1. Ru₅Pt (P6̄2m, no. 189): HSE06 density of states within about 0.2 eV of the Fermi level 0.526 states/eV per atom, shear modulus (Hill average) 195.2 GPa, Young's modulus (Hill average) 494.7 GPa, elastic constant C11 642.5 GPa, elastic constant C12 208.9 GPa, elastic constant C13 189.7 GPa
2. CuO (F-43m), +2.4% uniaxial strain along [110], other dimensions held: MS-B86bl density of states within about 0.2 eV of the Fermi level 1.231 states/eV per atom, mean Fermi velocity 2.695 10⁵ m/s, energy relative to the unstrained cell 2.122 meV/atom, uniaxial stress, positive in tension 4.172 GPa
3. Cu₅InTe (P4/mmm, no. 123), at the lattice parameters of Ni₅InTe: OFR2 density of states within about 0.2 eV of the Fermi level 0.263 states/eV per atom
4. ZrTaSnS₆ (P3m1, no. 156), at the lattice parameters of ZrTaSnSe₆: HSE12s+SOC density of states within about 0.2 eV of the Fermi level 0.257 states/eV per atom
5. Ca₂Rh₃Pd (R3̄m, no. 166): optB88-vdW density of states within about 0.2 eV of the Fermi level 0.879 states/eV per atom
6. Zr₂MoAu (Fm3̄m, no. 225), (001) in-plane biaxial strain of +3%, no out-of-plane cell relaxation: HSE06 density of states within about 0.2 eV of the Fermi level 0.770 states/eV per atom, mean Fermi velocity 3.862 10⁵ m/s, energy relative to the unstrained cell 34.27 meV/atom, mean in-plane stress, positive in tension 9.055 GPa
7. La₂RuCuC (P4/mmm, no. 123): N12 density of states within about 0.2 eV of the Fermi level 0.551 states/eV per atom
8. HfNbPd (P4/nmm, no. 129), at the lattice parameters of HfNbAg: SCAN density of states within about 0.2 eV of the Fermi level 0.776 states/eV per atom
9. TiV (Cmmm, no. 65), at the lattice parameters of TiNb: r²SCAN density of states within about 0.2 eV of the Fermi level 0.792 states/eV per atom, mean Fermi velocity 2.793 10⁵ m/s, spin polarisation near the Fermi level -69.84 %, largest spin moment on one atom 2.158 μB
10. body-centered cubic Rb: PBEsol density of states within about 0.2 eV of the Fermi level 0.891 states/eV per atom, mean Fermi velocity 7.336 10⁵ m/s, shear modulus (Hill average) 0.94 GPa, Young's modulus (Hill average) 2.57 GPa, elastic constant C11 3.36 GPa, elastic constant C12 2.82 GPa [experiment: shear modulus 0.91 GPa (bcc, 298 K, annealed), Young's modulus 2.35 GPa (bcc), C11 2.96 GPa (cubic, single crystal, 170 K), C12 2.44 GPa (single crystal, 298 K)]
11. Sc₆TaVO₂ (Fm3̄m, no. 225): LDA density of states within about 0.2 eV of the Fermi level 1.009 states/eV per atom, spin polarisation near the Fermi level -34.26 %, largest spin moment on one atom 1.713 μB
12. Mg₂ScPd₂ (C2/m, no. 12): WC density of states within about 0.2 eV of the Fermi level 0.484 states/eV per atom
13. L12 VRh₃, under uniaxial strain of +2.4% in the [001] direction, other dimensions fixed: r²SCAN density of states within about 0.2 eV of the Fermi level 0.579 states/eV per atom, mean Fermi velocity 4.940 10⁵ m/s, energy relative to the unstrained cell 10.20 meV/atom, uniaxial stress, positive in tension 9.939 GPa
14. SrNbNiAs₂ (I4̄m2, no. 119): PBEsol density of states within about 0.2 eV of the Fermi level 0.830 states/eV per atom, shear modulus (Hill average) 26.88 GPa, Young's modulus (Hill average) 72.22 GPa, elastic constant C11 118.4 GPa, elastic constant C12 79.31 GPa, elastic constant C13 55.43 GPa
15. V₃In (Pm3̄n, no. 223): MS-PBEl density of states within about 0.2 eV of the Fermi level 1.276 states/eV per atom, spin polarisation near the Fermi level -55.55 %, largest spin moment on one atom 0.515 μB
16. CaMgIn (P4/nmm), at 2 GPa: LDA (VWN) (remark: doubtful) density of states within about 0.2 eV of the Fermi level 0.416 states/eV per atom
17. cubic ScN, under uniaxial strain of +4.5% in the [111] direction, other dimensions fixed: SOGGA density of states within about 0.2 eV of the Fermi level 0.034 states/eV per atom, energy relative to the unstrained cell 29.39 meV/atom, uniaxial stress, positive in tension 18.81 GPa
18. Mo₄Cu (I4/m, no. 87), at the lattice parameters of Mo₄Ag: HSE06 density of states within about 0.2 eV of the Fermi level 0.690 states/eV per atom
19. La₂Ni (I4/mcm, no. 140): PBEsol density of states within about 0.2 eV of the Fermi level 1.116 states/eV per atom, Drude plasma energy (mean over directions) 3.430 eV, Drude plasma energy (in the basal plane) 3.283 eV, Drude plasma energy (along c) 3.705 eV, resistivity times mean free path, ρλ (mean over directions) 14.90 10⁻¹⁶ Ω m², resistivity times mean free path, ρλ (in the basal plane) 15.91 10⁻¹⁶ Ω m²
20. ZnIr2Sn2 (P-3m1), on the lattice of MgIr2Sn2: HSE06 density of states within about 0.2 eV of the Fermi level 0.326 states/eV per atom
21. Sr₂IrRuFe₂Si₄ (C222, no. 21): r2SCAN+rVV10 density of states within about 0.2 eV of the Fermi level 0.452 states/eV per atom, spin polarisation near the Fermi level -29.74 %, largest spin moment on one atom 1.785 μB
22. MnMo₄ (R3̄m, no. 166): PBEsol+SOC (remark: not the ground state) density of states within about 0.2 eV of the Fermi level 1.042 states/eV per atom, largest spin moment on one atom 2.346 μB, largest orbital moment on one atom, in size 0.037 μB
23. Y₂Cu₂GeSn (P6̄m2, no. 187): r²SCAN density of states within about 0.2 eV of the Fermi level 0.320 states/eV per atom, shear modulus (Hill average) 52.39 GPa, Young's modulus (Hill average) 130.9 GPa, elastic constant C11 186.5 GPa, elastic constant C12 64.25 GPa, elastic constant C13 56.39 GPa
24. WMoIrAl (F-43m): r²SCAN density of states within about 0.2 eV of the Fermi level 0.229 states/eV per atom, mean Fermi velocity 4.545 10⁵ m/s